DFT results

- the reaction HCOOH* → COOH* + H* on Ir(111) precovered with 1.9 (MeCp) per nm², 1.61 nm² cell: rev-vdW-DF2 (remark: this method missed its lab check on clean surfaces' barriers) E_a from the adsorbed reactant 0.36 eV, activation barrier for the back reaction starting from separately adsorbed products 1.17 eV
- m-hafnium oxide, Ba_Hf–Cu_i, charge 0, spin 1/2, about C1 symmetry, nucleus: Hf with 7 O at 2.06 to 2.22 Å and 1 Cu at 2.55 Å, 2.55 Å from the atom with the most spin: DD-PBE0 on HSE06 geometries (remark: hardly checked against measurements for such a metal; the isotropic part lacks core polarization) isotropic component of the ¹⁷⁷Hf hyperfine tensor -5.56 MHz, ¹⁷⁷Hf anisotropic hyperfine parameter b (A∥ = a + 2b) -0.30 MHz